First-principles data

We ran WC on ordered Ga0.5Al0.5As (Pm) (remark: doubtful: it includes the strain energy of another functional's geometry) and found that its energy relative to the Cm order is 0.408 meV/atom.

We ran r2SCAN meta-GGA on ordered Mo0.375W0.625N (P-3m1) (remark: doubtful: it includes the strain energy of another functional's geometry) and found that its energy relative to the Cm order is 16.82 meV/atom.

We ran DFT (PBEsol) on In3AlP3As (Aem2) and found that its energy relative to the Cm order is 0.207 meV/atom.

We ran DFT (PBE) on GeO7SiY2 (C2/m) (C2/m chemical order, 0% hetero-pairs) (remark: doubtful: it includes the strain energy of another functional's geometry) and found that its energy relative to the Cm order is 0.575 meV/atom.

We ran MS2 on Sb2Sn2Te5 (P-1) (remark: doubtful: it includes the strain energy of another functional's geometry) and found that its energy relative to the Cm order is 1.844 meV/atom.

We ran DFT (PBEsol) on Al2PAs (Pm) and found that its energy relative to the Cm order is 2.276 meV/atom.

We ran AM05 on HfTa2Nb2C5 (P1) (P1 order) (remark: doubtful: it includes the strain energy of another functional's geometry) and found that its energy relative to the Cm order is -2.696 meV/atom.

We ran PBE+D3(BJ) on Zn4Te3S (Cc) (P1 order with 42% unlike pairs) (remark: doubtful: it includes the strain energy of another functional's geometry) and found that its energy relative to the Cm order is -4.278 meV/atom.

When MgCdZn2O4 (P1) (P1 order with 47% unlike pairs) is calculated with DFT (PBE), the energy relative to the Cm order is -7.465 meV/atom.

When ordered PtSe0.5Te1.5 (P-1) is calculated with rev-vdW-DF2, the energy relative to the Cm order is 0.708 meV/atom.

We ran HSE06 hybrid DFT on Ge2SnTe3 (P1) (P1 chemical order, 50% hetero-pairs) (remark: doubtful: it includes the strain energy of another functional's geometry) and found that its energy relative to the Cm order is 1.650 meV/atom.

We ran RPBE on C2HfTa (C2/m) (chemically ordered, C2/m) (remark: doubtful: it includes the strain energy of another functional's geometry) and found that its energy relative to the Cm order is 3.333 meV/atom.

We ran HSE06+D3(BJ) on ordered GaP0.25As0.5Sb0.25 (P1) (P1 chemical order, 60% hetero-pairs) (remark: doubtful: it includes the strain energy of another functional's geometry) and found that its energy relative to the Cm order is -1.585 meV/atom.

When ordered HgS0.5Se0.5 (Cm) is calculated with HSEsol (remark: doubtful: it includes the strain energy of another functional's geometry), the energy relative to the Cm order is 0.996 meV/atom.

When PbSiGe2 (Cm) (P1 order with 50% unlike pairs) is calculated with PET-OMat-S (machine-learned potential), the energy relative to the Cm order is 44.67 meV/atom.

We ran GFN1-xTB (tight binding) on AsIn5NP3 (Cc) (Cc chemical order, 42% hetero-pairs) and found that its energy relative to the Cm order is -8.429 meV/atom.